We ran r2SCAN+rVV10 on the (101) face of fluorinated anatase TiO₂ (terminal F: 5.2 per nm², bridging F: 5.2 per nm²) after 2.6 O per nm² were each replaced by 2 F atoms (1.16 nm² cell) (remark: a rebuilt layer, which a real surface needn't reach; from a provisional projection) and found that its mean F-Ti ICOHP (added F bonded to 2 Ti, with at least one of those over 0.6 Å above it) is -3.26 eV and its mean F-Ti bond order ICOBI (added F bonded to 2 Ti, with at least one of those over 0.6 Å above it) is 0.39.